{"formula": "In₂SnTe₂", "sg": "No. 12", "xc": "r2SCAN+rVV10", "N(EF) [per eV per atom]": 0.019}
{"formula": "La₂NiScO₆", "sg": "No. 14", "xc": "r2SCAN+U", "mean Bader charge on lanthanum atoms [e]": 2.14, "mean Bader charge on nickel atoms [e]": 1.47, "mean Bader charge on scandium atoms [e]": 2.04, "mean Bader charge on oxygen atoms [e]": -1.30}
{"formula": "VOSe", "sg": "No. 156", "xc": "r2SCAN+rVV10", "mean Bader charge on vanadium atoms [e]": 1.74, "mean Bader charge on oxygen atoms [e]": -1.19, "mean Bader charge on selenium atoms [e]": -0.55}
{"formula": "Ba₂Pb(AsO₄)₂", "sg": "No. 166", "xc": "r2SCAN", "E_f [eV per atom]": -2.2}